Calculations on the binding of C₂H₃O₂⁻ to [Fe(C₂H₃O₂)₂(H₂O)₄]⁺ in water to form [Fe(C₂H₃O₂)₃(H₂O)₃] and H₂O (ligand, in any protonation state: acetate) with PBE0-D3(BJ)/SMD//B3LYP-D4 with 12 explicit outer waters (remark: the same calculation in ωB97M-V/SMD missed its lab check; the method's mean absolute error on like measurements is 3.3 log units) yield a log10 of the binding constant at 25 °C of 3.5.
Calculations on the binding of C₂H₃O₂⁻ to [Fe(C₂H₃O₂)(H₂O)₅]⁺ in water to form [Fe(C₂H₃O₂)₂(H₂O)₄] and H₂O (ligand, in any protonation state: acetate) with ωB97M-V/SMD//B3LYP-D4 with no outer waters (remark: this method missed its lab check; the method's mean absolute error on like measurements is 9.3 log units) yield a log10 of the binding constant at 25 °C of 5.3 and a standard Gibbs energy of reaction at 25 °C of -30.3 kJ/mol.
Calculations on the aqueous equilibrium [Co(H2O)6]³⁺ + C5H7O2⁻ ⇌ [Co(C5H7O2)(H2O)4]²⁺ + 2 H2O (ligand, in any protonation state: acetylacetonate) with ωB97M-V/C-PCM//B3LYP-D4 with no outer waters (remark: the same calculation in ωB97M-V/SMD missed its lab check) yield a log10 of the binding constant at 25 °C of 43.2.
Calculations on the complex-formation equilibrium Ce(C₆H₄O₂)(H₂O)₇⁺ + C₆H₄O₂²⁻ = Ce(C₆H₄O₂)₂(H₂O)₄⁻ + 3 H₂O in aqueous medium (ligand, in any protonation state: catecholate) with PBE0-D3(BJ)/SMD//B3LYP-D4 with no outer waters (remark: the same calculation in ωB97M-V/SMD missed its lab check; the method's mean absolute error on like measurements is 10.0 log units) yield a log10 of the binding constant at 25 °C of 18.3.
With r2SCAN-D4/SMD//B3LYP-D4 with 12 explicit outer waters, we obtain for [Al(H₂O)₆]^3+ + C₈H₄O₄^2- = [Al(C₈H₄O₄)(H₂O)₄]^+ + 2 H₂O (aqueous) (ligand, in any protonation state: phthalate) (remark: the same calculation in ωB97M-V/SMD missed its lab check; the method's mean absolute error on like measurements is 2.9 log units) a log10 of the binding constant at 25 °C of 5.9.
Calculations on the aqueous equilibrium [Bi(H2PO4)(H2O)7]²⁺ + H2PO4⁻ ⇌ [Bi(H2PO4)2(H2O)4]⁺ + 3 H2O (ligand, in any protonation state: phosphate) with ωB97M-V/SMD//B3LYP-D4 with 12 explicit outer waters (remark: this method missed its lab check; the method's mean absolute error on like measurements is 2.5 log units) yield a log10 of the binding constant at 25 °C of 2.4 and a standard Gibbs energy of reaction at 25 °C of -13.9 kJ/mol.
With r2SCAN-D4/SMD//B3LYP-D4 with no outer waters, we obtain for the aqueous complexation reaction [Cu(NH₂OH)₂(H₂O)₄]2+ + NH₂OH = [Cu(NH₂OH)₃(H₂O)₃]2+ + H₂O (ligand, in any protonation state: hydroxylamine) (remark: the same calculation in ωB97M-V/SMD missed its lab check; the method's mean absolute error on like measurements is 10.1 log units) a log10 of the binding constant at 25 °C of 3.8.
With ωB97M-V/SMD//B3LYP-D4 with no outer waters, we obtain for [Ti(H₂O)₆]^3+ + C₂H₆O₇P₂^2- = [Ti(C₂H₆O₇P₂)(H₂O)₄]^+ + 2 H₂O (aqueous) (ligand, in any protonation state: 1-hydroxyethane-1,1-diphosphonate) (remark: this method missed its lab check; the method's mean absolute error on like measurements is 9.3 log units) a log10 of the binding constant at 25 °C of 23.8 and a standard Gibbs energy of reaction at 25 °C of -136.1 kJ/mol.
With LC-ωPBE-D3(BJ)/SMD//B3LYP-D4 with no outer waters, we obtain for the aqueous-phase ligand exchange [Au(C₂H₄O₂)(OH)(H₂O)₂]²⁺ + C₂H₃O₂⁻ → [Au(C₂H₃O₂)₂(H₂O)₂]⁺ + H₂O (ligand, in any protonation state: acetate) (remark: the same calculation in ωB97M-V/SMD missed its lab check; the method's mean absolute error on like measurements is 10.4 log units) a log10 of the binding constant at 25 °C of 19.0.
With ωB97M-V/SMD//B3LYP-D4 with 12 explicit outer waters, we obtain for the aqueous reaction [Sn(H₂O)₅]2+ + C₁₀H₁₂N₂O₈4- ⇄ [Sn(C₁₀H₁₂N₂O₈)]2- + 5 H₂O (ligand, in any protonation state: ethylenediaminetetraacetate) (remark: this method missed its lab check; the method's mean absolute error on like measurements is 2.5 log units) a log10 of the binding constant at 25 °C of 29.7 and a standard Gibbs energy of reaction at 25 °C of -169.3 kJ/mol.
Calculations on the complexation reaction [Cu(C₆H₄N₃)(H₂O)] + C₆H₄N₃⁻ → [Cu(C₆H₄N₃)₂]⁻ + H₂O in water (ligand, in any protonation state: benzotriazole) with r2SCAN-D4/SMD//B3LYP-D4 with 12 explicit outer waters (remark: the same calculation in ωB97M-V/SMD missed its lab check; the method's mean absolute error on like measurements is 2.9 log units) yield a log10 of the binding constant at 25 °C of 6.1.
Calculations on the aqueous 1:1 reaction of [Ir(H₂O)₆]³⁺ with the SO₄²⁻ anion yielding [Ir(SO₄)(H₂O)₅]⁺ plus H₂O (ligand, in any protonation state: sulfate) with DLPNO-CCSD(T)/CBS//B3LYP-D4 plus ωB97M-V/SMD solvation with no outer waters (remark: the same calculation in ωB97M-V/SMD missed its lab check; the method's mean absolute error on like measurements is 9.5 log units) yield a log10 of the binding constant at 25 °C of 21.5.